Within r2SCAN+rVV10, moschelite (HgI) is found to have an average QTAIM charge of Hg of 0.32 e and an average QTAIM charge of I of -0.32 e.
Sc6FeBi2 (P-62m, No. 189) was studied in DFT (r2SCAN), where its average QTAIM charge of Sc equals 1.26 e, its average QTAIM charge of Fe equals -3.45 e and its average QTAIM charge of Bi equals -2.06 e.
Ce2PaO6 (P-3m1, No. 164) was studied in DFT (r2SCAN), where its average QTAIM charge of Ce equals 2.31 e, its average QTAIM charge of Pa equals 2.98 e and its average QTAIM charge of O equals -1.27 e.
Within r2SCAN+rVV10, RaGdCl5 (C2/c, No. 15) is found to have an average QTAIM charge of Ra of 1.67 e, an average QTAIM charge of Gd of 2.13 e and an average QTAIM charge of Cl of -0.76 e.
Sc2HfZrAs4 (P2/m, No. 10) was studied in DFT (r2SCAN), where its average QTAIM charge of Sc equals 1.63 e, its average QTAIM charge of Hf equals 1.79 e, its average QTAIM charge of Zr equals 1.72 e and its average QTAIM charge of As equals -1.70 e.
Zr3O3N2 (Cm, No. 8) was studied in DFT (r2SCAN), where its average QTAIM charge of Zr equals 2.54 e, its average QTAIM charge of O equals -1.37 e and its average QTAIM charge of N equals -1.75 e.
Within r2SCAN+rVV10, C12H8Cl2CoN4S2 (P-1, No. 2) is found to have an average QTAIM charge of Co of 1.25 e, an average QTAIM charge of C of 0.29 e, an average QTAIM charge of N of -1.37 e, an average QTAIM charge of H of 0.10 e, an average QTAIM charge of S of 0.20 e and an average QTAIM charge of Cl of -0.22 e.
Zn5Ga8Al (I-4, No. 82) was studied in DFT (r2SCAN), where its average QTAIM charge of Zn equals 0.10 e, its average QTAIM charge of Ga equals -0.15 e and its average QTAIM charge of Al equals 0.72 e.